Simulation summary

Formula & Symmetry & Case & Theory & Remark & Result \\
\hline
β-PbO2 & P42/mnm & +1.2% biaxial strain in the (100) plane & vdW-DF3-opt1 & - & E_strain 0.577 meV/atom; average in-plane stress (tensile positive) 1.674 GPa \\
MgBi2Te4 & R-3m & +2.4% shear strain between [0001] and [1-100] & r2SCAN+D3(BJ) & without LO-TO splitting & maximum zone-center phonon frequency (no LO-TO splitting) 219 cm⁻¹ \\
La2O2ClI & P4mm, tetragonal & - & hybrid DFT (HSE06) & - & mean atomic volume 23.8 Å³/atom \\
Pd2YCa & P4/mmm, tetragonal & - & hybrid DFT (HSE06) & - & N(E) within ~0.2 eV of EF 0.462 states/eV per atom; ⟨vF⟩ 5.924 10⁵ m/s; VRH shear modulus G 26.90 GPa; polycrystalline Young's modulus (Hill) 70.42 GPa; C11 104.6 GPa; C12 46.28 GPa \\